monoclinic GaAlAg2S2Te2 in C2 | GW (G0W0@HSE06) | calculated minimum direct band gap: 2.141 eV
orthorhombic Ca3P2O8 in Cmce | DFT (PBEsol) | calculated Eg: 3.83 eV